Simulation summary

Calculations on Ag3SeO4F in P-43m with hybrid DFT (HSE06) yield an atomic volume of 15.3 Å^3/atom.